Computed values

1. ReZrS2Te2 (P3m1, No. 156): rVV10 elastic constant C33 48.48 GPa, elastic constant C44 7.87 GPa, Poisson's ratio (Hill average) 0.375
2. NiWF6 (R-3): PET-OMat-S (machine-learned potential) volume 14.3 Å³ per atom